PBEsol predicts that Fe6CGe2 (P-62m) has a volume per atom of 10.7 Å^3/atom.

PBEsol gives CrPd3 (I4/mmm) (at 10 GPa) a net spin moment of 0.61 Bohr magnetons per atom.

PBEsol predicts that MgNa2SnSe4 (I-4) has an a of 6.894 Å, a lattice constant c of 9.648 Å, a density ρ of 3.656 g/cc and an average nearest-neighbor distance of 2.634 Å.

PET-OMat-S (machine-learned potential) predicts that Fe13Ni (Amm2) ((100) biaxial strain, ε = +0.75%) has a volume per atom of 10.5 Å^3/atom.

HSE06 gives AgCuCdSiS4 (I-4) an electron band mass of 0.22 m0.

r²SCAN gives rhombohedral KO3I (R3m) an a of 6.233 Å and a density ρ of 4.031 g/cc. In experiments on KO3I (P1), the density is 3.89 g/cm³ (298 K).

r²SCAN gives NiTi2Te4 (C2/m) a B_0 of 65 GPa.

PBEsol gives CoNi (Pmma) (at 5 gigapascals) (remark: doubtful) an E_MAE (easy axis > 0) of 0.009 meV/atom and a uniaxial magnetocrystalline anisotropy constant K_u (positive for easy axis) of 0.140 MJ/m³. In experiments on Co0.5Ni0.5 (alloy, Fm-3m) at ambient pressure, the magnetic anisotropy constant is -0.0108 MJ/m³ (293 K, K1; composition in %).

PET-OMAD-S (machine-learned potential) predicts that Cd7Se5Te2 (R3m) has a volume per atom of 29.8 Å^3/atom.

PBEsol predicts that Na3NiO2 (P42/mnm) (no spin) has a computed band gap E_g of 0.00 eV.

LDA gives InGa7Se7S (P3m1) a computed band gap E_g of 0.73 eV.

PET-MAD-S 1.6 (machine-learned potential) gives wurtzite AlAs (P63mc) (-2% uniaxial strain along [0001]) a total energy per atom referenced to zero strain of 4.100 meV/atom and a uniaxial stress (+ tensile, − compressive) of -2.833 GPa.